Computed values

the (110) body-centered cubic vanadium surface (16.7 Å slab) was studied in PBEsol, where its work function equals 4.86 eV. Experiment gives V (Im-3m) a work function of 4.12 eV (thermionic).
Within EAM (force field), Ni2Al5 in R-3m is found to have a volume of 13.8 Å³/atom.
Within PBEsol, the (11-20) ordered Cd0.2Zn0.8S surface in R3m (5.8 Å slab) is found to have a surface energy of 0.48 J/m2.
NbTi3Si2Ge2 in Pm was studied in r2SCAN+rVV10, where its density of states within about 0.4 eV of the Fermi level equals 0.514 states/eV per atom.
A vanadium-on-Ge substitution in ordered Hf0.5Ti0.5GeO4 in Cmmm (1 of 4 replaced) was studied in PBE, where its net spin moment of the cell equals 1 μB and its largest spin moment on one atom equals 0.773 μB.
A neutral O vacancy (next to 1 Ge) in Sn2GeSiO8 in C2 (24-atom cell, from the pure elements) was studied in MACE-MPA-0+D3(BJ) (machine-learned potential), where its defect formation energy equals 3.81 eV.
Within HSE06@PBE, ordered MoSe0.5Te1.5 in P3m1 (remark: doubtful) is found to have a calculated widest gap near the Fermi level of 1.092 eV and a calculated gap between filled and empty levels of 1.092 eV.
Within PBEsol, Na5LiCl4Br2 in C2 is found to have a calculated band gap of 4.50 eV.
Within PBEsol, the (100) rutile titanium dioxide surface in P4_2/mnm (6.9 Å slab) is found to have a surface energy of 0.93 J/m2. As measured, TiO2 (rutile, P42/mnm) has a mean surface energy of 2.2 J/m² (anhydrous surface).
the (010) InAl3AsBi3 surface in Cm (4.4 Å slab) was studied in LDA (remark: doubtful: it includes the strain energy of another functional's geometry), where its surface energy equals 0.45 J/m2.
Within mBJ, AgMg2GaSe2S2 in Pmn2_1 (remark: doubtful) is found to have a hole mass (harmonic mean over directions) of 1.195 m_e.
The neutral O interstitial in NbMoS4 in P-6m2 (24-atom cell, chemical potentials of the pure elements) was studied in LDA (remark: doubtful: it includes the strain energy of another functional's geometry), where its defect formation energy equals -0.97 eV.
Within PBEsol, the (001) scheelite hafnium germanate surface (5.2 Å slab) is found to have a surface energy of 1.11 J/m2.
Within r2SCAN, the (001) MgCuAl2 surface in Cmcm (7.0 Å slab) is found to have a surface energy of 1.56 J/m2.
Within PBEsol, ordered Sc0.5Al0.25In0.25N in Cm is found to have a density of 5.518 g/cm³, a mean distance to the nearest neighbour of 2.153 Å, a lattice constant a of 10.39 Å, a lattice constant b of 3.131 Å, a lattice constant c of 5.396 Å and a β of the conventional cell of 99.47 °.
Within r2SCAN, a S-on-N substitution in CrMo3C2N2 in P-3m1 (1 of 8 replaced) (remark: doubtful) is found to have a density of states within about 0.4 eV of the Fermi level of 0.359 states/eV per atom.
A neutral Si vacancy (site 1 of 5) in ordered Ge0.5Si2.5N4 in Pm (28 atoms per supercell) was studied in PBEsol (remark: doubtful: the moment doesn't fit the electron count, so bands are partly filled on this k-mesh), where its net spin moment of the cell equals 3.754 μB and its largest spin moment on one atom equals 0.621 μB.
ordered Sn0.75Ge0.25 in I-42d was studied in PBEsol, where its density equals 7.229 g/cm³, its mean distance to the nearest neighbour equals 2.873 Å, its lattice constant a equals 7.989 Å, its lattice constant c equals 6.173 Å, its mean distance from Sn to its 6 nearest neighbours equals 3.012 Å and its mean distance from Ge to its 6 nearest neighbours equals 2.906 Å.
A 2D sheet of ordered AlTe0.5Se0.25S0.25 was studied in PBEsol (remark: doubtful), where its ionization energy equals 5.03 eV.
Within PBEsol, a Cl-on-O substitution (site 6 of 6) in Ba2SrTi3O9 in P4mm (with 11.1% chlorine) is found to have a lattice constant a of 3.972 Å, a lattice constant c of 13.30 Å, a mean distance from the doped site to its nearest neighbour of 2.655 Å and a change in volume per atom of 12.20 %.
Within WC, Si4GeC3 in P-43m (remark: doubtful) is found to have a density of states within about 0.4 eV of the Fermi level of 0.099 states/eV per atom.
Within PBEsol, the (111) L12 Fe3Pt surface in Pm-3m (8.5 Å slab) is found to have a net moment of 2.14 μB/atom.
In5P3AsSb in R3m was studied in PBE, where its energy of formation equals -0.18 eV/atom.
A neutral W vacancy in PWO (PbWO4) in C2/c (24-atom cell, chemical potentials of the pure elements) was studied in LDA (remark: doubtful), where its defect formation energy equals 13.65 eV.
the (11-20) ordered K0.8Na0.2Cl surface in R-3m (6.6 Å slab) was studied in PBE, where its electron affinity equals 1.64 eV.
Within PW91, the (11-20) surface of Cd2SSe in R-3m (6.0 Å film) is found to have a work function of 4.77 eV.
Within r2SCAN+rVV10, YNiSb in F-43m is found to have a shear modulus (Hill average) of 63.37 GPa, a Young's modulus (Hill average) of 157.3 GPa, an elastic constant C11 of 212.1 GPa, an elastic constant C12 of 45.92 GPa, an elastic constant C44 of 52.80 GPa and a Poisson's ratio (Hill average) of 0.241.
Within LDA, the (010) FeCo2Pt surface in C2/m (6.4 Å slab) is found to have a mean distance to the nearest neighbour of 2.392 Å, a distance between the film's outermost nuclei of 5.155 Å and a shortest distance between two atoms of 2.318 Å.
Within PBEsol, a B-on-C substitution in Ge7C in P-3m1 (with 16.7% boron) is found to have a lattice constant a of 3.820 Å, a lattice constant c of 25.51 Å, a mean distance from the doped site to its 4 nearest neighbours of 2.251 Å and a change in volume per atom of 0.081 %.
Zn substituting for Al (site 1 of 3) in NbWAl6 in Cmmm (1 in 24) was studied in SevenNet-l3i5 (machine-learned potential), where its substitution energy equals 0.52 eV.
Within PBEsol, a W-on-Bi substitution in maslovite (PtBiTe) (with 25% tungsten) is found to have a density of states within about 0.4 eV of the Fermi level of 0.657 states/eV per atom.
Within RPBE, Cd2NF in R-3m is found to have a density of states within about 0.2 eV of the Fermi level of 0.142 states/eV per atom.